First-principles data

formula  space group  functional  remark  result
Sr3LaY3O9  R3  r2SCAN+D3(BJ)-ATM  doubtful  hole effective mass (harmonic mean over directions) 2.282 m₀
RbSbTe$_{2}$  #160  PBEsol  -  hole effective mass (harmonic mean over directions) 0.972 m₀; G$_{VRH}$ 14.92 GPa; Hill-averaged Young's modulus 38.08 GPa; c$_{11}$ 46.38 GPa; c$_{12}$ 18.54 GPa
Ca4Zn3HgAs4  P1  LDA  -  hole effective mass (harmonic mean over directions) 0.620 m₀
PbB$_{2}$ZrS$_{3}$O$_{3}$  #1  r²SCAN  doubtful  hole effective mass (harmonic mean over directions) 1.462 m₀